HfZrS4 [P-4m2] by WC => theoretical lowest direct band-gap energy E_dir 0.784 eV
Al1 In3 Pt2 [Cmmm, No. 65] by DFT (PBEsol) => a 8.858 Å, b lattice parameter 12.54 Å, c 4.426 Å, density 10.29 g/cc, average nearest-neighbour interatomic distance 2.648 Å, shortest Pt nearest-neighbour distance 2.567 Å
CdSnSSe [P4/mmm], at 1 GPa by SevenNet-0 (machine-learned potential) => V/N 24 Å^3/atom
Al2 As5 In3 [Cm, No. 8], (001)-plane biaxial strain: +1.5% by r2SCAN meta-GGA => theoretical energy band gap 0.9 eV
Bi1 Mn1 O4 [Cmcm, No. 63] by PET-MAD-S 1.6 (machine-learned potential) => V/N 11 Å^3/atom
Sn4S7Se [R3m], +2.4% biaxial strain in the (0001) plane by DFT (PBEsol) => hole effective mass (harmonic mean over directions) 0.751 mₑ, E_strain 7.137 meV/atom, average in-plane stress (tensile positive) 1.998 GPa
Hf1 N2 Ti1 [P3m1, No. 156], ε_[1-100] = +0.5%, uniaxial by MACE-MPA-0 (machine-learned potential) => E_strain 0.287 meV/atom, longitudinal stress in uniaxial tension (+) or compression (−) 1.725 GPa
Li1 Pb1 [Fd-3m, No. 227] by DFT (PBEsol) (remark: without LO-TO splitting) => highest phonon wavenumber at q = 0 (without LO–TO splitting) 215 cm^-1